First-principles data

r²SCAN predicts that slip by 1/2[1-10] on (110) in Al (Fm-3m) has a slip vector length of 2.825 Å.